compound & symmetry & system & functional & remark & result \\
\hline
Si$_{2}$H$_{6}$* → SiH$_{3}$SiH$_{2}$* + H* on Ru(0001) already carrying 5.9 × 10¹⁴ O adatoms/cm² & - & surface cell area 1.02 nm² & RPBE//rev-vdW-DF2 & an adsorbate has partly split; it may split as it lands & activation energy (E$_{a}$) relative to the adsorbed reactant state 0.05 eV \\
α-cristobalite SiO2(101) with 4.9 single silanols per nm² & - & etch step (*O)2SiF2 + NH3(g) → (*O)SiF2(NH2) + *OH (NH3 breaking the Si-O back bond; once the site has reacted with 1 HF), 1.63 nm² cell & HSE06-D3(BJ)//r2SCAN+rVV10 with a ωB97M-V cluster correction & r2SCAN+rVV10 missed its lab check on barriers & activation barrier relative to the adsorbed reactants 1.57 eV; energy of the transition state with respect to the infinitely separated reactants 0.89 eV; reverse barrier height 0.62 eV \\
(011) surface of antipolar orthorhombic (Pbca) ZrO2 & - & long axis a, with water at a chemical potential of -1.0 eV from a free molecule's energy at 0 K, lowest termination found & r2SCAN+rVV10 & this method missed its lab check & surface energy 1.20 J/m² \\
rhombohedral YOF & R$\bar{3}$m & arsenic substituting for fluorine (As$_{F}$) & DFT-HSE06 & a further charge may be stable & highest stable defect charge state 4 e; lowest stable charge state -2 e \\
gas-phase reaction cyclo[CH2CH2CH2CH2CH2CH2CH2CH2] → cyclo[CH2CH2CH2CH2CH2CH2CHCH] + H2 & - & - & r2SCAN-D4//PBE0-D3(BJ) & the same calculation in ωB97M-V missed its lab check on main-group barriers & ΔH‡(298 K), single step 458.8 kJ mol⁻¹ \\
InGaZnO$_{4}$ with an amorphous structure & - & O atom (bonded to 2 In and 1 Ga; 3.87 Å from the defect) at interstitial H (charge -1; as H on metal; nearest metals Ga at 1.6 Å, Ga at 2.6 Å, In at 2.7 Å, Zn at 2.9 Å and Ga at 3.0 Å) & DFT-r2SCAN & such values missed their lab check; a learned potential made the glass; usually not the lowest form at this charge & ¹⁷O quadrupolar coupling constant C_Q 5.20 MHz; EFG tensor asymmetry 0.11 \\
wurtzite CdS & P6$_{3}$mc & magnesium in an interstitial position (Mg$_{i}$) & DFT-HSE06 & a further charge may be stable; a lower state may be missing; this method missed its lab check & highest stable defect charge state 2 e; lowest stable charge state 0.00 e \\
H-containing amorphous SiOCN (11 at.% H, simulated as Si$_{40}$O$_{40}$N$_{18}$C$_{10}$H$_{14}$) & - & one HF molecule, single-cell bottleneck, center-to-nearest-atom distance 2.74 Å in the pristine glass, closest approach 2.33 Å between H and O & transition-state theory on r2SCAN+rVV10 & not checked against measurements; the glass is a bond-switching model; for the intact gas, which may also react with the glass; uncertain by an order of magnitude or more; a real film may be far more permeable & log10 of that cell's dilute-gas permeability in mol/(m s Pa) at 200 °C -10.5; log10 of that cell's dilute-gas permeability in mol/(m s Pa) at 400 °C -11.3 \\
baddeleyite-type HfO$_{2}$ & - & tin-oxygen pair (Sn$_{Hf}$–O$_{i}$), charge state -2 & DFT-r2SCAN & such values missed their lab check, which had only other elements; the frozen core may make Hf's shifts 10 to 20% too large & Hf 4f initial-state CLS (binding-energy scale, perfect-crystal reference) of one atom at a distance of 2.1 Å from the defect centre -0.27 eV; Hf 4f initial-state CLS (binding-energy scale, perfect-crystal reference) of one atom at a distance of 2.3 Å from the defect centre -0.57 eV; Hf 4f initial-state CLS (binding-energy scale, perfect-crystal reference) of one atom at a distance of 3.7 Å from the defect centre -0.42 eV \\
Ag & Fm$\bar{3}$m & under (001)[100] shear, all other stress components relaxed & DFT-r2SCAN & - & shear modulus G at small strain 41 GPa \\
initially bare Si0.5Ge0.5(100), with buckled dimers (p(2×2)), after adsorbing 9.8 F per nm² & - & 1.23 nm² surface cell & HSE06//r2SCAN+rVV10 & a rebuilt layer, which a real surface needn't reach; one random arrangement of the alloy; r2SCAN+rVV10 missed its lab check on level shifts & VBM of the upper half of the slab vs. vacuum -6.48 eV; lowest empty level of the top half of the slab, measured from vacuum -5.07 eV \\
atomic H adlayer on Al/Ni-terminated NiAl(110) & - & surface cell area 0.94 nm² & optB88-vdW//rev-vdW-DF2 & not checked against measurements & ΔE$_{f}$ per adsorbate at 14.9 nm^-2 vs. H$_{2}$(g), mean -0.11 eV; ΔE$_{f}$ per adsorbate at 17.0 nm^-2 vs. H$_{2}$(g), mean -0.09 eV \\
Si$_{3}$N$_{4}$ on the polar planes of GaN & - & N atom (bonded to 1 H at 1.02 Å and 3 Ga at 1.92 to 1.94 Å; 0.9 Å into the GaN from the interface at the N face (000-1) of GaN) in a stack & PBEsol ΔSCF on HSE06 geometries & atoms' shifts narrowly missed their lab check; one small model of the interface & N 1s core-level shift with respect to the mean binding energy in the GaN interior 0.74 eV; N 1s BE shift due to initial-state effects, relative to the average BE inside the GaN 0.24 eV; electronic relaxation contribution to the N 1s BE shift from the average over interior nitrogen atoms of the GaN 0.50 eV \\
rutile TiO2 with 2 Al for Ti and 1 O vacancy in 16 formula units & - & lowest arrangement found, (100) film at +2% biaxial strain, space group P1 & r2SCAN+rVV10 & not checked against measurements; the rutile cell can't hold a distortion that may lower it & CN_eff(Ti) 5.5; maximum deviation of titanium from its ideal crystallographic position 0.40 Å; maximum deviation of oxygen from its ideal crystallographic position 0.18 Å \\
Si & Fd$\bar{3}$m & ordered alloy with Sb substituting for 1 of 16 Si atoms, neutral Si$_{15}$Sb supercell, space group F$\bar{4}$3m, (111)[11$\bar{2}$] shear, all other stress components relaxed & DFT-PBEsol & not checked against measurements; another distortion may set in much earlier; earlier instabilities weren't tested & ideal shear strength τ$_{max}$ (first peak of true stress vs. strain) 5.57 GPa; engineering shear strain γ$_{m}$ corresponding to the stress maximum 31.5 %; relative change in theoretical shear strength compared with the undoped material -16.8 % \\
Al$_{4}$Ca & I4/mmm & stoichiometric compound & r2SCAN + transition-state theory with r2SCAN vibrations & this method missed its lab check on diffusion in compounds; a lower path may exist & activation energy for net-transport (non-tracer) diffusion of Ca in the basal plane at 300 °C 3.08 eV; log10 D of Ca (D in cm²/s, net transport, not tracer) at 100 °C, perpendicular to the c axis -43.5; log10 D of Ca (D in cm²/s, net transport, not tracer) at 300 °C, perpendicular to the c axis -28.9; log10 D of Ca (D in cm²/s, net transport, not tracer) at 400 °C, perpendicular to the c axis -24.9; pre-exponential factor of the net-transport (non-tracer) diffusion coefficient of Ca in the basal plane 0.02 cm²/s; basal-plane activation volume ΔV* of the net-transport diffusion coefficient of Ca (not the tracer coefficient) 1.70 atomic volumes \\